compound	space group	case	method	remark	result
InAu3Sn	Pmmn	(100) surface, 3.7 Å film	BLYP	doubtful	DOS within ~0.2 eV of E<sub>F</sub> 0.274 states/eV per atom
Sc2TeS	R3m	(11-20) surface, 7.5 Å film	DFT (PBEsol)	-	DOS within ~0.2 eV of E<sub>F</sub> 0.790 states/eV per atom
tetragonal VRuNiGa	I-4m2	-	DFT (PBEsol)	-	DOS within ~0.2 eV of E<sub>F</sub> 0.779 states/eV per atom; mean carrier speed at the Fermi energy 1.679 10⁵ m/s; shear modulus (VRH average) 67.88 GPa; Hill-averaged Young's modulus 185.5 GPa; elastic constant C<sub>11</sub> 266.6 GPa; elastic constant C<sub>12</sub> 220.9 GPa
cubic Cs<sub>2</sub>TaBr<sub>6</sub>(110) surface	Fm-3m	t<sub>film</sub> = 7.5 Å	r²SCAN+SOC	-	DOS within ~0.2 eV of E<sub>F</sub> 1.083 states/eV per atom
Sc<sub>2</sub>InN	-	(10-10) surface slab, approximately 14 Å thick, indexed in the unit cell of the ordered structure	DFT (PBEsol)	-	DOS within ~0.2 eV of E<sub>F</sub> 0.689 states/eV per atom
cubic CaMgAgGa(110) surface	F-43m	t<sub>film</sub> = 9.8 Å	vdW-DF3-opt2	doubtful	DOS within ~0.2 eV of E<sub>F</sub> 0.410 states/eV per atom
tetragonal TiAgZnIn	P4mm	-	v2-sregTM	-	DOS within ~0.2 eV of E<sub>F</sub> 0.555 states/eV per atom; mean carrier speed at the Fermi energy 3.907 10⁵ m/s
trigonal PdNiCuIn<sub>2</sub>	P3m1	-	hybrid DFT (HSE06)	-	DOS within ~0.2 eV of E<sub>F</sub> 0.414 states/eV per atom
tetragonal HfTaSe	P4/nmm	free-standing 2D crystal, thickness of 2 layers	vdW-DF3-opt2	-	DOS within ~0.2 eV of E<sub>F</sub> 0.618 states/eV per atom
tetragonal Co<sub>3</sub>Pt(100) surface	I4/mmm	t<sub>film</sub> = 5.4 Å	HSEsol	doubtful: the cells may be in different spin or electronic states, so their differences needn't come from the stated change	DOS within ~0.2 eV of E<sub>F</sub> 0.349 states/eV per atom; degree of spin polarisation around E<sub>F</sub> -30.48 %; max. atomic spin moment m<sub>s</sub> 2.291 μ_B
Ta4GeSi	-	(101) film, about 8 Å thick	BEEF-vdW	-	DOS within ~0.2 eV of E<sub>F</sub> 0.817 states/eV per atom
monoclinic PtCuZn<sub>3</sub>(001) surface	C2/c	t<sub>film</sub> = 6.5 Å	r²SCAN+SOC	-	DOS within ~0.2 eV of E<sub>F</sub> 0.314 states/eV per atom
rhombohedral MoPd<sub>2</sub>(0001) surface	R-3m	t<sub>film</sub> = 13.5 Å	DFT (r2SCAN)	-	DOS within ~0.2 eV of E<sub>F</sub> 1.013 states/eV per atom
tetragonal LaCuRhGe<sub>2</sub>(100) surface	I-4m2	t<sub>film</sub> = 8.4 Å	r²SCAN+SOC	-	DOS within ~0.2 eV of E<sub>F</sub> 0.565 states/eV per atom
hexagonal CaPtP(11-20) surface	P6<sub>3</sub>/mmc	t<sub>film</sub> = 8.0 Å	rev-vdW-DF2	-	DOS within ~0.2 eV of E<sub>F</sub> 0.715 states/eV per atom
orthorhombic La<sub>2</sub>RhSn<sub>4</sub>(010) surface	Amm2	t<sub>film</sub> = 6.9 Å	DFT (PBEsol)	doubtful: the cell's symmetry or starting geometry may have kept it from a lower structure	DOS within ~0.2 eV of E<sub>F</sub> 0.908 states/eV per atom
tetragonal AgCu<sub>2</sub>Al<sub>4</sub>(100) surface	I4mm	t<sub>film</sub> = 6.9 Å	WC	doubtful: the cell's symmetry or starting geometry may have kept it from a lower structure	DOS within ~0.2 eV of E<sub>F</sub> 0.381 states/eV per atom
cubic HfIrSn(110) surface	F-43m	t<sub>film</sub> = 6.7 Å	mBEEF	-	DOS within ~0.2 eV of E<sub>F</sub> 1.050 states/eV per atom
Pt5NiGeSi2	Amm2	-	hybrid DFT (HSE06)	-	DOS within ~0.2 eV of E<sub>F</sub> 0.156 states/eV per atom
tetragonal AuIn<sub>8</sub>(101) surface	I4/mmm	t<sub>film</sub> = 8.2 Å	DFT (r2SCAN)	doubtful: this method may have relaxed the cell to another structure than the given one	DOS within ~0.2 eV of E<sub>F</sub> 0.346 states/eV per atom
trigonal ScAl<sub>2</sub>Si<sub>2</sub>	P-3m1	-	MS2	-	DOS within ~0.2 eV of E<sub>F</sub> 0.349 states/eV per atom
tetragonal La<sub>3</sub>GaO(110) surface	P4/mmm	t<sub>film</sub> = 10.7 Å	hybrid DFT (HSE06)	-	DOS within ~0.2 eV of E<sub>F</sub> 0.733 states/eV per atom
rhombohedral RuCoNi<sub>2</sub>	R-3m	-	mTASK	-	DOS within ~0.2 eV of E<sub>F</sub> 1.123 states/eV per atom; mean carrier speed at the Fermi energy 3.404 10⁵ m/s; degree of spin polarisation around E<sub>F</sub> -45.40 %; max. atomic spin moment m<sub>s</sub> 2.103 μ_B
Hf<sub>2</sub>In<sub>5</sub>	-	(100) surface slab, ~10 Å thick, outermost In replaced by Tl	hybrid DFT (HSE06)	-	DOS within ~0.2 eV of E<sub>F</sub> 0.569 states/eV per atom